DFT results

[HSE06 + SOC] anti-K2NiF4-type Ca4As2O, holes: highest power factor over relaxation time (with a coefficient of at least 100 microvolt per K, 600 K) = 16 ×10¹⁰ W/(m K² s)
[r2SCAN + SOC] wurtzite GaAs [P63mc], holes (remark: The undoped crystal's own electrons and holes change the coefficient by 10 μV/K or more up to 10¹⁸ per cm³ at 900 K, and the second set's often at heavier doping and lower temperature too. Those values hang on the gap, and on giving electrons and holes the same relaxation time. r2SCAN usually makes a gap too narrow. HSE06 gives these bands a gap of 1.23 eV): Seebeck coefficient at 900 K (doping 1e+18 per cm³) = 551 μV/K, Seebeck coefficient at 900 K (doping 1e+19 per cm³) = 396 μV/K, Seebeck coefficient at 900 K (doping 1e+20 per cm³) = 216 μV/K, Seebeck coefficient at 900 K (doping 1e+21 per cm³) = 93 μV/K
[DFT (r2SCAN)] CaLa2S4 (calcium lanthanum sulfide) [I-42d] (remark: signs depend on the cell's orientation): ions' part of the Pockels coefficient (r41) = -0.28 pm/V, ions' part of the Pockels coefficient (r63) = -0.23 pm/V
[DFT (r2SCAN)] CsBrO3 [R3m]: electron Frohlich coupling = 4.78, electron polaron binding = 129 meV, electron polaron mass = 3.7 m_e, hole Frohlich coupling = 7.36, mean longitudinal polar phonon = 25 meV